Computed values

amorphous InGaZnO4, O atom (bonded to 3 In and 1 Ga; 3.10 Å from the defect) at an O vacancy holding two H (charge +2; as one H on metal and a hydroxyl; the missing O was bonded to 3 In and 1 Zn; nearest metals In at 2.0 Å, In at 2.3 Å, In at 2.4 Å, Zn at 2.4 Å and Zn at 3.0 Å)
functional: LAK on r2SCAN geometries
remark: such values missed their lab check; a learned potential made the glass
C_Q (e²qQ/h) of ¹⁷O: -1.89 MHz